Simulation summary

Cr₂MnZnF₈ (#12)
functional: r2SCAN+U
calculated min. direct gap: 1.93 eV

C₄H₈N₂O₆U (#15)
functional: HSE06
calculated band gap Eg: 3.17 eV

AlNiY₃ (#62)
functional: r2SCAN
real permittivity ε′ at 633 nm: -2.6
imaginary part of the dielectric function at 633 nm: 16

CuIr₂Ni₃ (#70)
functional: r2SCAN
minimum nickel–iridium bond distance d_min: 2.53 Å
minimum nickel–copper bond distance d_min: 2.57 Å

NiRuIn2 (P4/mmm)
functional: r2SCAN
shear modulus of elasticity: 63.8 GPa
tensile modulus: 169 GPa
Poisson's ratio ν: 0.32
density: 10.2 g/cm³
bulk modulus under hydrostatic loading: 160 GPa
universal elastic anisotropy index: 1.4

UMgTlBr₆ (#163)
functional: r2SCAN+U
total magnetic moment per atom: 0.33 μB/atom

NiLa₂As₂ (#194)
functional: r2SCAN
main component Vzz of the EFG tensor at La: -2.13 ×10²¹ V/m²
EFG asymmetry parameter η at the La site: 0.00
absolute value of the nuclear quadrupole coupling constant of lanthanum: 10.6 MHz
position of the highest-frequency peak in the lanthanum NQR spectrum: 2.27 MHz
main component Vzz of the EFG tensor at Ni: 5.96 ×10²¹ V/m²
EFG asymmetry parameter η at the Ni site: 0.00

Pd₃La₂Ge (#69)
functional: r2SCAN
mean net atomic charge of La from Bader analysis: 1.60 e
mean net atomic charge of Pd from Bader analysis: -0.90 e
mean net atomic charge of Ge from Bader analysis: -0.50 e